Simulation summary

A 2D slab of Y₂GeI₂ in #166 (2 layers) was studied in r²SCAN+rVV10, where its ionisation energy equals 4.73 eV.